DFT results

* TiTaWAl (space group F4̄3m, cubic): DFT-PBEsol calculated band-gap energy 0.00 eV
* hexagonal La2O3 (space group P-3m1), Se substituting for O (6-fold site), 1 in 18: DFT-PBEsol calculated width of the largest electronic gap close to EF 3.355 eV, calculated electronic gap between occupied and empty levels 3.355 eV; vs measured: undoped La2O3 (P-3m1): band gap = 6.0 eV (approximate)
* SrPtCuZn (space group R3m, rhombohedral): DFT-PBEsol (remark: doubtful) N(E) within ~0.4 eV of EF 0.370 states/eV per atom
* CaCuO₂ (space group Cmcm, orthorhombic), (001) face, film thickness 7.7 Å: PBEsol+DMFT calculated band-gap energy 1.40 eV; vs measured: bulk CaCuO2 (P4/mmm): band gap = 1.5 eV
* 2H-NbSe₂: PBEsol+DMFT maximum PM-phase persistent d-shell moment 0.288 μB, largest instantaneous d-shell moment m_inst 1.714 μB
* TaNbW₂Co₁₂ (space group P3m1, trigonal), neutral Ta antisite on the Co site (Ta_Co) (next to 8 Co, 1 Nb and 3 W), 48-site supercell, all Δμ = 0 relative to the elemental phases: r²SCAN+rVV10 (remark: doubtful: it includes the strain energy of another functional's geometry) defect formation enthalpy ΔHf -0.10 eV
* TaSi (space group Pnma, orthorhombic): DFT-HSE06 calculated band-gap energy 0.00 eV
* Cs₂ZnS₂ (space group Ibam, orthorhombic), neutral He in an interstitial position (Heᵢ), 30-site supercell, all Δμ = 0 relative to the elemental phases: mBEEF (remark: doubtful: it includes the strain energy of another functional's geometry) defect formation enthalpy ΔHf 0.18 eV
* RaI₂Br₂ (space group P1, triclinic): r²SCANh calculated band-gap energy 2.57 eV
* corundum-type In₂O₃, Au replacing In (Au_In), 1 out of 12: SCAN total spin moment ms of the cell 2 μB, largest single-site spin moment (m_max) 0.907 μB
* FeCo₂PdNi₄ (space group Pmmm, orthorhombic): PBEsol+DMFT calculated band-gap energy 0.00 eV
* enargite-type Cu₃SbS₄, P replacing S (P_S) (site 2 of 3), 1 out of 16: DFT-HSE06 N(E) within ~0.4 eV of EF 0.178 states/eV per atom
* CrRh₂ (space group I4/mmm, tetragonal), (101) face, film thickness 12.9 Å: vdW-DF-C09 electron work function 4.46 eV
* In₂SnS (space group I4̄2d, tetragonal), Sb replacing Sn (Sb_Sn), 1 out of 8: DFT-HSE06 (remark: doubtful: it includes the strain energy of another functional's geometry) ΔE_sub 0.12 eV
* Mg₄AlNbO₈ (space group F4̄3m, cubic), neutral Al vacancy (V_Al), 56-site supercell, all Δμ = 0 relative to the elemental phases: r²SCAN+rVV10 defect formation enthalpy ΔHf 13.74 eV
* TiVRuSn (space group F4̄3m, cubic), Fe replacing Ru (Fe_Ru), 1 out of 8: DFT-PBEsol cell length a 6.273 Å, doped-site bond distance d_avg, averaged over the 8 nearest neighbours 2.689 Å, ΔV_atom/V_atom -0.711 %
* Ni₂VP₃ (space group Pmc2₁, orthorhombic): MACE-MPA-0 (machine-learned potential) compression modulus 152 GPa
* ScNi₅Al₄ (space group P4/mmm, tetragonal), (110) face, film thickness 4.1 Å: DFT-r2SCAN (remark: doubtful) N(E) within ~0.2 eV of EF 0.533 states/eV per atom
* BaCuBSe₃ (space group C2/m, monoclinic), (001) face, film thickness 21.2 Å: HISS+SOC calculated band-gap energy 2.14 eV
* RhCu₂ (space group P3̄m1, trigonal), Fe replacing Rh (Fe_Rh), 1 out of 9: PET-OMat-S (machine-learned potential) ΔE_sub -0.10 eV
* Ni₆SnSe₂ (space group I4mm, tetragonal), (100) face, film thickness 3.6 Å: DFT-HSE06 (remark: doubtful: it includes the strain energy of another functional's geometry) surface energy 1.21 J m-2
* PtAg₂ (space group P2/m, monoclinic), (100) face, film thickness 20.8 Å: HISS electron work function 4.71 eV
* FeCo₆Ni₅ (space group Immm, orthorhombic): DFT-PBEsol N(E) within ~0.4 eV of EF 1.140 states/eV per atom, spin polarization near EF -63.08 %, G_Hill 113.7 GPa, E_VRH 293.2 GPa, largest single-site spin moment (m_max) 2.527 μB, Hill-averaged Poisson ratio 0.289
* LaIr₂Ge₂ (space group P4/nmm, tetragonal): optB88-vdW N(E) within ~0.2 eV of EF 0.575 states/eV per atom
* ScSn₂Ge (space group Cmcm, orthorhombic): DFT-PBEsol N(E) within ~0.4 eV of EF 0.454 states/eV per atom
* HfTiInAl (space group I4/mmm, tetragonal): DFT-PBEsol enthalpy of formation -0.31 eV atom⁻¹
* Nb₂CN (space group Cmc2₁, orthorhombic), B replacing N (B_N), 1 out of 8: DFT-HSE06 N(E) within ~0.4 eV of EF 0.459 states/eV per atom
* Rh5Zn4Si (space group P4/mmm): optB86b-vdW N(E) within ~0.2 eV of EF 0.420 states/eV per atom
* Ba₂Ag₄SbAs₃ (space group C222, orthorhombic), Ge replacing As (Ge_As) (5-fold site), 1 out of 9: DFT-HSE06 N(E) within ~0.4 eV of EF 0.277 states/eV per atom
* MnFe₂Pt₈ (space group C2/m, monoclinic): r²SCAN+rVV10 (remark: doubtful: it includes the strain energy of another functional's geometry) enthalpy of formation -0.33 eV atom⁻¹
* Li₂S (space group Pnma, orthorhombic), (010) face, film thickness 9.4 Å: DFT-r2SCAN surface energy 0.61 J m-2
* Hf₂Co₃Al (space group P6₃/mmc, hexagonal), (101̄0) face, film thickness 8.7 Å: DFT-r2SCAN (remark: doubtful: the cells may be in different spin or electronic states, so their differences needn't come from the stated change) electron work function 3.92 eV